At the DD-PBE0 on HSE06 geometries level, O incorporated on the As sublattice paired with a H interstitial defect in gallium(III) arsenide (charge +1, spin 1/2, about Cs symmetry, nucleus: As with 4 Ga at 2.45 to 2.46 Å, 2.45 Å from the atom with the most spin) (remark: this charge is never the stable one) shows a ⁷⁵As nuclear quadrupole coupling constant of 14.0 MHz and a net unpaired spin inside the atomic Voronoi polyhedron of 0.044 electrons.